| formula | space group | system | theory | remark | result | experiment |
|---|---|---|---|---|---|---|
| cubic ZnCuPtSc | F-43m, #216 | - | PET-OMat-S (machine-learned potential) | - | lowest zone-center optical phonon frequency (negative if imaginary) 85.82 1/cm | - |
| MgHg2ZnTe4 | P-4m2 | on the lattice of CdHg2ZnTe4 | r²SCAN | - | bulk modulus B 39 GPa | - |
| skippenite (Bi₂Se₂Te) | R-3m, #166 | - | rev-vdW-DF2 | - | mh* (harmonic average over directions) 0.176 mₑ; median optical transition energy E_med 1.939 eV | - |
| GeSb2S4 | R3m | - | PET-MAD-S 1.6 (machine-learned potential) | doubtful: it includes the strain energy of another functional's geometry | ΔEf -0.21 eV per atom | - |
| MgBi2Te4 | R-3m | - | r2SCAN+rVV10 | doubtful | me* 0.16 mₑ | - |
| γ-silicon nitride | - | +1.6% uniaxial strain along [110] | GFN1-xTB (tight binding) | - | me* 0.99 mₑ | Si3N4 (amorphous): electron mass = 0.5 m_e (film, approximate value) |
| tetragonal SnMg₂SiN₄ | I-4, #82 | -4.5% biaxial strain in the (001) plane | r²SCAN | - | lattice parameter a 4.490 angstrom; lattice parameter c 9.297 angstrom; density 4.455 g/cm³; mean nearest-neighbour (NN) spacing 1.863 angstrom; shortest center-to-vertex distance in the Mg coordination polyhedron 2.041 angstrom; largest Mg–ligand distance in the first coordination shell 2.060 angstrom | - |
| Ni3AuCu2Sn2 | Amm2 | - | SevenNet-l3i5 (machine-learned potential) | - | mean atomic volume 14.6 A^3/atom | - |
| half-Heusler titanium cobalt antimonide | - | - | LDA | - | mean atomic volume 15.9 A^3/atom | - |
| monoclinic ThNaKCl₆ | Cm, #8 | - | HSE06 | doubtful | me* 0.98 mₑ | - |
| AlNbO4 | P21212 | -0.5% biaxial strain in the (100) plane | evGW0@r2SCAN | - | computed lowest direct bandgap 4.488 eV | - |
| tetragonal In₂PSb | P-4m2, #115 | at 1.5 GPa | r2SCAN+SOC | doubtful | electronic DOS in a window of about ±0.2 eV centered on the Fermi energy 0.363 states/eV per atom | - |
| cubic Ga₆Sr₄O₁₂S | I-43m, #217 | +2.25% biaxial strain in the (001) plane, other dimensions held | PBEsol | - | ΔE vs. the undeformed cell 9.086 meV per atom; avg. in-plane stress (+ = tension) 3.588 GPa | - |
| FeRh7 | I4/mmm | - | PBEsol | - | ΔEf -0.01 eV per atom | - |
| BaCaHf2O6 | Fm-3m | - | LDA | - | ΔEf -3.73 eV per atom | - |
| tetragonal AlIn₂Sb₃ | I4/mmm, #139 | - | MACE-MPA-0 (machine-learned potential) | - | mean atomic volume 27.1 A^3/atom | - |